Computed values

compound & space group & system & functional & remark & vacancy–As distance (4 nearest As atoms) [Å] \\
\hline
cubic BAs & F-43m & vacancy on B's site, charge -3 & r2SCAN & a lower structure may have been missed; this charge state may not be the stable one & 1.97 \\